Calculated properties

HSE06 gives Gd3 O8 Re1 (P21/c, monoclinic) a calculated band gap of 3.03 eV.

HSE06 predicts that Ba1 F6 Mn1 (Fm-3m, cubic) has a calculated band gap of 5.81 eV.

r2SCAN gives Ge1 Hf4 In1 N2 (P-6m2, hexagonal) a calculated band gap of 0.00 eV.

r2SCAN predicts that Cu8 Ga1 (I4/mmm, tetragonal) has a calculated band gap of 0.00 eV.